alpha-Si3N4 in P31c, Sb on Si's site, on the 6c site with 4 N neighbours at a mean 1.74 Å / HSE06 hybrid DFT (remark: a charge may not be stable; the carriers may be the host's own; the host's gap may be too narrow; this method missed its lab check) / (2-/3-) triple acceptor level above the valence band 5.49 eV / (2-/3-) triple acceptor level below the conduction band 0.64 eV / (3-/4-) transition level above the valence band 5.70 eV / (3-/4-) transition level below the conduction band 0.43 eV
beta-carborundum, substitutional B impurity at the Si site next to a substitutional B impurity at the Si site, minimum-energy configuration at every charge state / HSE06 hybrid DFT (remark: not checked against measurements) / (0/-) acceptor level above the valence band 1.04 eV / linear pressure coefficient of ε(0/-1) − E_VBM -3 meV/GPa / pressure coefficient of the energy separation from the (0/-1) level up to the CBM 0 meV/GPa
ScAl₇N₈ (scandium aluminum nitride) in Cm, monoclinic, substitutional La impurity at the Al site, ordered compound, not a random alloy, Wyckoff site 2a, 4 × N at d_avg = 1.91 Å / HSE06 hybrid DFT (remark: less sure for a partly filled d or f shell; a charge may not be stable; the host's gap may be too narrow) / (0/-) acceptor level above the valence band 5.27 eV / (0/-) acceptor level below the conduction band 0.10 eV
zinc-blende indium monoarsenide, P interstitial / HSE06 + a hydrogenic model with r²SCAN's band mass (remark: a lower state may be missing; spin-orbit coupling matters here, and is left out; this method missed its lab check) / (+/0) donor level above the valence band 0.43 eV / (+/0) donor level below the conduction band 0.00 eV